- CdSnSeTe in R3m, no. 160: HSE06@PBE (remark: doubtful: the step to a band edge, which was taken from another method's bands, may not hold here) calculated smallest direct gap 0.568 eV